Computed values

With r²SCAN, we obtain for the 197Au Mössbauer spectrum of Ni2Cu6Au (R-3m) a quadrupole splitting (Au) of -0.81 mm/s, a field gradient Vzz (Au) of -7.66 ×10²¹ V/m² and a field gradient's asymmetry (Au) of 0.00. With r²SCAN+SOC, we obtain for orthorhombic SrCo2SbN (Cmcm) an orbital moments (spins along [0.90 1 0], Co) of 0.052 μB.